First-principles data

MgVCo4Ga2 (space group P4/mmm) | DFT-r2SCAN | ΔEf: -0.20 eV atom⁻¹
BeZn5S4Te2 (space group P3m1) | DFT-PBEsol | ΔEf: -0.65 eV atom⁻¹
Ba8Cu3Au3Zn2 (space group P1) | optPBE-vdW (remark: doubtful: it includes the strain energy of another functional's geometry) | ΔEf: -0.41 eV atom⁻¹
Zr2FeAu (space group Pmc21) | DFT-HSE06 | ΔEf: -0.02 eV atom⁻¹
SrPtGa2Si (space group I4mm) | SCAN (remark: doubtful: it includes the strain energy of another functional's geometry) | ΔEf: -0.78 eV atom⁻¹
C8H10N2Se6 (space group P1) | HSE06+D3(BJ) (remark: doubtful: it includes the strain energy of another functional's geometry) | ΔEf: 0.20 eV atom⁻¹
cubic perovskite BaSiO3 (space group Pm-3m) | WC | ΔEf: -2.63 eV atom⁻¹ [expt.: BaSiO3 (P212121): formation enthalpy -1623.6 kJ/mol (298 K)]
InGaBi2 (space group P3m1) | SCAN | ΔEf: -0.01 eV atom⁻¹